Computed values

| compound | space group | case | theory | remark | result |
|---|---|---|---|---|---|
| Ti₂FeSi₂ | C2/m | (001) plane strained biaxially by -3% | DFT (r2SCAN) | - | density of states within about 0.2 eV of the Fermi level 0.470 states/eV per atom; energy relative to the unstrained cell 31.96 meV/atom; mean in-plane stress, positive in tension -12.66 GPa |
| Ga₃Ra₂BaSi₃H₃ | R3 | constrained to the BaRa₂Al₃Si₃H₃ lattice | PET-MAD-S 1.6 (machine-learned potential) | - | shear modulus (Hill average) 27.45 GPa; Young's modulus (Hill average) 67.59 GPa; elastic constant C11 89.42 GPa; elastic constant C12 16.83 GPa; elastic constant C13 26.80 GPa; elastic constant C33 60.39 GPa |
| In₃Cu₂Co | P3̄m1 | - | rVV10 | - | density of states within about 0.2 eV of the Fermi level 0.422 states/eV per atom |
| Y5CoPd4 | P4/mmm | - | PET-OMat-S (machine-learned potential) | - | volume 21 Å³ per atom |
| NbS2 | - | sheet | rVV10 | - | density of states within about 0.2 eV of the Fermi level 0.673 states/eV per atom |
| VK₂Br₆ | Fm3̄m | in the ferromagnetic phase | optB88-vdW | - | magnetic moment 0.1 μB per atom |
| Zn4HgSeTe4 | P1 | +1.6% biaxial strain in the (001) plane | hybrid DFT (HSE06) | - | computed band gap 1.4 eV |
| Al₂CuPd₆ | Fmmm | - | r2SCAN+rVV10 | - | volume 14 Å³ per atom |
| TiGe₃ | Cmcm | - | AM05 | doubtful: it includes the strain energy of another functional's geometry | formation energy -0.3 eV per atom |
| La6InGa | P-6m2 | - | PET-MAD-S 1.6 (machine-learned potential) | - | formation energy -0.4 eV per atom |
| B1 CdTe | - | +1.5% (111) biaxial strain, out-of-plane dimension fixed | hybrid DFT (HSE06) | - | density of states within about 0.2 eV of the Fermi level 0.328 states/eV per atom; mean Fermi velocity 5.040 10⁵ m/s; energy relative to the unstrained cell 3.024 meV/atom; mean in-plane stress, positive in tension 1.657 GPa |
| VInO₄ | I4₁/a | strained +1.5% in shear between [100] and [001] | GLLB-SC | doubtful | hole mass (harmonic mean over directions) 2.252 m_e |
| VSSe | Cm | constrained to the MoSSe lattice | PBEsol+DMFT | - | largest lasting moment of a d shell in the paramagnet 0.527 μB; largest instantaneous moment of a d shell 1.845 μB; mass enhancement of the quasiparticles 1.527 |
| ordered Ti₀.₅Hf₀.₅N | R3̄m | - | DFT (r2SCAN) | - | formation energy -2.0 eV per atom |
| Au₂BaSi | P6₃/mmc | - | DFT (PBEsol) | without LO-TO splitting | highest zone-center phonon 232 cm⁻¹ |
| VB2 | R-3m | - | DFT (PBEsol) | - | density of states within about 0.2 eV of the Fermi level 0.191 states/eV per atom |
| C₂₀H₂₈S₄ | P1̄ | - | r2SCAN+D4 | doubtful: it includes the strain energy of another functional's geometry | formation energy -0.1 eV per atom |
| NiTe₂O₆F₂ | P3̄ | constrained to the PtTe₂O₆F₂ lattice | r2SCAN+rVV10 | - | mean distance to the nearest neighbour 1.939 Å; mean distance from the Ni site to its 6 nearest neighbours 2.103 Å |
| RhNi3Al4 | P4/mmm | - | rev-vdW-DF2 | - | volume 12 Å³ per atom |
| MgCd2Hg2Se5 | I-4m2 | - | DFT (r2SCAN) | - | volume 29 Å³ per atom |
| GaPd₂ | C2/m | - | BEEF-vdW | - | density of states within about 0.2 eV of the Fermi level 0.318 states/eV per atom |
| Hf3Ru3GeSi2 | P-62m | - | hybrid DFT (HSE06) | - | computed band gap 0.0 eV |
| anatase (TiO₂) | - | ε_[100] = -0.5%, uniaxial | MACE-MPA-0 (machine-learned potential) | - | energy relative to the unstrained cell 0.155 meV/atom; uniaxial stress, positive in tension -0.835 GPa |
| Cd₃HgSe₂Te₂ | R3m | - | DFT (r2SCAN) | doubtful: the gap is so narrow that the bands may be inverted | hole mass (harmonic mean over directions) 0.091 m_e |
| TiRuNi2Si5 | P3m1 | - | MS2 | - | density of states within about 0.2 eV of the Fermi level 0.290 states/eV per atom |
| Cr2Br7Cl | Cm | - | PBEsol+DMFT | - | largest lasting moment of a d shell in the paramagnet 3.033 μB; largest instantaneous moment of a d shell 3.260 μB |
| Mo₃Ti₂ | R3̄m | constrained to the V₂Mo₃ lattice | HSE03 | - | computed band gap 0.0 eV |
| FeRuSr₂S₆ | C2/m | - | DFT (PBEsol) | - | volume 19 Å³ per atom |
| SnCoNi₂ | F4̄3m | - | RPA@PBEsol | doubtful: it includes the strain energy of another functional's geometry | formation energy 0.0 eV per atom |
| GeSc2S4 | Fmmm | - | MS2 | - | density of states within about 0.4 eV of the Fermi level 0.204 states/eV per atom |
| MgZn3S2Se2 | Pmm2 | - | hybrid DFT (HSE06) | - | bulk modulus 64 GPa |
| Bi₂TeO₆ | Aea2 | - | hybrid DFT (HSE06) | - | computed smallest direct gap 2.776 eV |